First-principles data

Pt2 Rh5(100) surface in #139, 4.0 Å film
functional: PBEsol
surface energy γ: 2.7 J/m^2

Hf4 Ru1 Zn3(110) surface in #123, 11.5 Å film
functional: HSEsol
remark: doubtful: it includes the strain energy of another functional's geometry
surface energy γ: 2.1 J/m^2

Al1 Mo2(10-11) surface in #164, 11.0 Å film
functional: PET-MAD-S 1.6 (machine-learned potential)
surface energy γ: 2.9 J/m^2

Nb1 Sb4 V1(010) surface in #8, 7.2 Å film
functional: r2SCAN
surface energy γ: 1.2 J/m^2